r2SCAN meta-GGA run on Co3CuAl4 (space group P2/m), (110) slab, 9.2 Å film finished: average nearest-neighbor distance = 2.385 Å, slab thickness between the outermost nuclei = 8.441 Å, smallest interatomic separation = 2.272 Å
r2SCAN meta-GGA run on In5AsSb4 (space group Cm), (010) surface, 9.1 Å film finished: average nearest-neighbor distance = 2.749 Å, slab thickness between the outermost nuclei = 7.594 Å, smallest interatomic separation = 2.626 Å